Formula & Case & Functional & Remark & Energy relative to the polar Pca21 film [meV per formula unit] \\
\hline
tetragonal (P42/nmc) Hf0.5Zr0.5O2 doped with 6.25 at.% Sn (cation basis) & film constrained in plane to the (001) net of the polar phase, biaxially strained by -2%, own lowest-energy orientation, alloy modeled by one Hf15Zr15Sn2O64 SQS & DFT-LDA & the same calculation in r2SCAN+rVV10 missed its lab check & 29.4 \\
antipolar Pbca-HfO2 with 6.25% of the host cations replaced by strontium and 3.12% of the oxygen sites left vacant to compensate & film constrained in plane to the (111) net of the polar phase, biaxially strained by +2%, own lowest-energy orientation, alloy modeled by one Hf30Sr2O62 SQS & r2SCAN meta-GGA & not checked against measurements; the polar phase is strongly distorted & -9.1 \\
tetragonal P42/nmc Hf0.5Zr0.5O2 with Ba substituting 6.25% of the cation sites and charge-compensating vacancies on 3.12% of the O sites & film constrained in plane to the (111) net of the polar phase, biaxially strained by -2%, own lowest-energy orientation, alloy modeled by one Hf15Zr15Ba2O62 SQS & r2SCAN meta-GGA & the same calculation in r2SCAN+rVV10 missed its lab check; the tetragonal cell is distorted, and is tetragonal only on average & -24.8 \\
antipolar Pbca-ZrO2 with 12.5% of the host cations replaced by yttrium and 3.12% of the oxygen sites left vacant to compensate & film constrained in plane to the (001) net of the polar phase, biaxially strained by -2%, own lowest-energy orientation, alloy modeled by one Zr28Y4O62 SQS & r2SCAN meta-GGA & not checked against measurements; a more distorted form of the stress-free polar phase is lower & -45.2 \\
vacancy-compensated La-doped HfO2 (monoclinic, P21/c) with 6.25% La on cation sites and 1.56% vacancies on O sites & film constrained in plane to the (001) net of the polar phase, biaxially strained by -2%, own lowest-energy orientation, alloy modeled by one Hf30La2O63 SQS & r2SCAN+rVV10 & not checked against measurements & -8.2 \\
antipolar Pbca-ZrO2 with 6.25% of the host cations replaced by neodymium and 1.56% of the oxygen sites left vacant to compensate & film constrained in plane to the (001) net of the polar phase, biaxially strained by +2%, own lowest-energy orientation, alloy modeled by one Zr30Nd2O63 SQS & r2SCAN meta-GGA & not checked against measurements & -8.5 \\
tetragonal (P42/nmc) Hf0.5Zr0.5O2 doped with 12.5 at.% Ti (cation basis) & film constrained in plane to the (001) net of the polar phase, biaxially strained by -2%, own lowest-energy orientation, alloy modeled by one Hf14Zr14Ti4O64 SQS & r2SCAN+rVV10 & this method missed its lab check; the tetragonal cell is distorted, and is tetragonal only on average & 11.2 \\
tetragonal P42/nmc ZrO2 with Ba substituting 6.25% of the cation sites and charge-compensating vacancies on 3.12% of the O sites & film constrained in plane to the (001) net of the polar phase, biaxially strained by 0%, own lowest-energy orientation, alloy modeled by one Zr30Ba2O62 SQS & HSE06 on r2SCAN+rVV10 geometries & the same calculation in r2SCAN+rVV10 missed its lab check; the tetragonal cell is distorted, and is tetragonal only on average & 33.4 \\
antipolar orthorhombic (Pbca) HfO2 with In on 6.25% of the cation sites and compensating vacancies on 1.56% of the O sites & clamped to the polar phase's (001) plane at 0% biaxial strain, in its own lowest orientation, one quasi-random Hf30In2O63 cell & r2SCAN+rVV10 & not checked against measurements & -15.2 \\
polar orthorhombic (Pca21) Hf0.5Zr0.5O2 with Ce on 12.5% of the cation sites & clamped to the polar phase's (001) plane at +2% biaxial strain, in its own lowest orientation, one quasi-random Hf14Zr14Ce4O64 cell & DFT (PBEsol) & not checked against measurements & -11.7 \\
polar orthorhombic (Pca21) HfO2 with Sc on 6.25% of the cation sites and compensating vacancies on 1.56% of the O sites & clamped to the polar phase's (001) plane at 0% biaxial strain, in its own lowest orientation, one quasi-random Hf30Sc2O63 cell & r2SCAN meta-GGA & not checked against measurements & 0.0 \\
La,Ta co-doped antipolar orthorhombic Pbca HfO2 with 6.25% La and 6.25% Ta on the cation sites & film constrained in plane to the (001) net of the polar phase, biaxially strained by +2%, own lowest-energy orientation, alloy modeled by one Hf28La2Ta2O64 SQS & DFT-LDA & not checked against measurements & -23.0 \\
Pca2₁ Hf0.5Zr0.5O2 with 12.5% Gd on cation sites, compensated by vacancies on 3.12% of O sites & film constrained in plane to the (111) net of the polar phase, biaxially strained by 0%, own lowest-energy orientation, alloy modeled by one Hf14Zr14Gd4O62 SQS & r2SCAN+rVV10 & not checked against measurements & 0.0 \\
vacancy-compensated Lu-doped HfO2 (monoclinic, P21/c) with 6.25% Lu on cation sites and 1.56% vacancies on O sites & film constrained in plane to the (111) net of the polar phase, biaxially strained by -2%, own lowest-energy orientation, alloy modeled by one Hf30Lu2O63 SQS & DFT (PBEsol) & not checked against measurements; the monoclinic phase is strongly distorted & 5.0 \\
antipolar orthorhombic (Pbca) ZrO2 with Lu on 6.25% of the cation sites and compensating vacancies on 1.56% of the O sites & clamped to the polar phase's (001) plane at +2% biaxial strain, in its own lowest orientation, one quasi-random Zr30Lu2O63 cell & r2SCAN+rVV10 & not checked against measurements & -19.3 \\
antipolar orthorhombic (Pbca) HfO2 with N on 3.12% of the anion sites and compensating vacancies on 1.56% of the O sites & clamped to the polar phase's (111) plane at -2% biaxial strain, in its own lowest orientation, Hf32O61N2 cell & r2SCAN meta-GGA & not checked against measurements & -13.8 \\
Pca2₁ Hf0.5Zr0.5O2 with 6.25% Ca on cation sites, compensated by vacancies on 3.12% of O sites & film constrained in plane to the (111) net of the polar phase, biaxially strained by 0%, own lowest-energy orientation, alloy modeled by one Hf15Zr15Ca2O62 SQS & DFT (PBEsol) & not checked against measurements & 0.0 \\
antipolar orthorhombic (Pbca) ZrO2 with Mg on 6.25% of the cation sites and compensating vacancies on 3.12% of the O sites & clamped to the polar phase's (111) plane at 0% biaxial strain, in its own lowest orientation, one quasi-random Zr30Mg2O62 cell & r2SCAN meta-GGA & not checked against measurements & -2.5 \\
Pca2₁ Hf0.5Zr0.5O2 with 6.25% Lu on cation sites, compensated by vacancies on 1.56% of O sites & film constrained in plane to the (001) net of the polar phase, biaxially strained by -2%, own lowest-energy orientation, alloy modeled by one Hf15Zr15Lu2O63 SQS & r2SCAN+rVV10 & not checked against measurements & -25.2 \\
vacancy-compensated Gd-doped ZrO2 (monoclinic, P21/c) with 12.5% Gd on cation sites and 3.12% vacancies on O sites & film constrained in plane to the (001) net of the polar phase, biaxially strained by +2%, own lowest-energy orientation, alloy modeled by one Zr28Gd4O62 SQS & HSE06 on r2SCAN+rVV10 geometries & not checked against measurements; a more distorted form of the stress-free polar phase is lower & -80.1 \\
Ti-doped Pbcn HfO2 (6.25 cat.% Ti) & film constrained in plane to the (001) net of the polar phase, biaxially strained by 0%, own lowest-energy orientation, alloy modeled by one Hf30Ti2O64 SQS & HSE06 on r2SCAN+rVV10 geometries & not checked against measurements & -10.7 \\
Pca2₁ Hf0.5Zr0.5O2 with 12.5% Y on cation sites, compensated by vacancies on 3.12% of O sites & film constrained in plane to the (111) net of the polar phase, biaxially strained by -2%, own lowest-energy orientation, alloy modeled by one Hf14Zr14Y4O62 SQS & r2SCAN+rVV10 & not checked against measurements & -0.2 \\
polar orthorhombic (Pca21) ZrO2 with Sn on 6.25% of the cation sites & film constrained in plane to the (001) net of the polar phase, biaxially strained by -2%, own lowest-energy orientation, alloy modeled by one Zr30Sn2O64 SQS & HSE06 on r2SCAN+rVV10 geometries & not checked against measurements & -19.6 \\
polar orthorhombic (Pca21) ZrO2 with Al on 6.25% of the cation sites and Ta on 6.25% of the cation sites & clamped to the polar phase's (001) plane at 0% biaxial strain, in its own lowest orientation, one quasi-random Zr28Al2Ta2O64 cell & r2SCAN+rVV10 & not checked against measurements & 0.0 \\